- Au3Ba6As2P (No. 71): AM05 (remark: doubtful) electron band mass 0.12 mₑ
- ordered Mg0.75Cd0.25Se (No. 215), Zn-on-Cd substitution, 1 out of 8: r²SCAN+rVV10 (remark: doubtful: it includes the strain energy of another functional's geometry) substitutional energy -0.10 eV